Calculated properties

r²SCAN+rVV10 gives Ba6RhN2 [C2/m, No. 12] a Drude plasma frequency of 1.61 eV, a root-mean-square Fermi velocity of 3.13 ×10⁵ m/s, a product of electrical resistivity ρ and carrier mean free path λ of 63.0 ×10⁻¹⁶ Ω m², a min. plasma freq. of 1.13 eV, a largest principal plasma frequency of 2.08 eV and a ρλ along the most favorable axis of 39.1 ×10⁻¹⁶ Ω m².

r²SCAN+U gives Cs2Mn(SO4)2·6H2O [P2_1/c, No. 14] a ΔE_f of -1.49 eV per atom.

r²SCAN+rVV10 predicts that SrCa2Cl6 [P-31m, No. 162] has a calculated bandgap of 6.14 eV.

r²SCAN+U gives Ca5MnO6 [C2/m, No. 12] an electron effective mass at 12° from c* of 0.63 m₀ and a m_e* perpendicular to that axis of 0.73 m₀.

DFT-r2SCAN predicts that LiCoTiSe3 [P2_1/m, No. 11] has a convex hull distance ΔE_hull of 35 meV per atom, a cohesive energy of 4.12 eV per atom and a density of 4.66 g/cm3.

r²SCAN + spin-orbit coupling gives VCr2Fe [F-43m, No. 216] a m_L(V) with spins along the a direction of -0.020 Bohr magnetons and a m_L(Fe) with spins along the a direction of 0.037 Bohr magnetons.

DFT-r2SCAN predicts that BaSrGa2Ge2 [P6_3/mmc, No. 194] has a shortest Ga–Ge bond length of 2.53 Å, a shortest Sr–Ga bond length of 3.23 Å and a shortest Ba–Ge bond length of 3.42 Å.

r²SCAN+rVV10 gives MgInGaTe4 [I-4, No. 82] a hole effective mass m_h* in the (001) plane of 0.68 m₀ and a hole effective mass along the c axis of 0.73 m₀.

r²SCAN+rVV10 gives antifluorite Rb2S an energy offset between the first and second valence bands of 0.00 eV.

DFT-r2SCAN gives Sc4Mg5Ag [P4/mmm, No. 123] (remark: metallic, and in good metals electrons carry most of the heat) a K/G of 1.89, a P-wave velocity V_P of 5.48 km s⁻¹, a speed of sound (transverse waves) of 3.06 km s⁻¹, an average elastic wave velocity v_m of 3.40 km s⁻¹, a Debye temperature T_D of 360 K and a minimum lattice thermal conductivity κ_min of 0.82 W/mK.

DFT-r2SCAN gives SrYZn2 [P4/mmm, No. 123] an average Bader volume per Sr atom of 21.6 Å³, an average Bader volume per Y atom of 18.0 Å³ and an average Bader volume per Zn atom of 31.4 Å³.

r²SCAN+rVV10 gives Rh2AsTe [P4mm] a resistivity–mean free path product along the worst axis of 125 ×10⁻¹⁶ Ω m².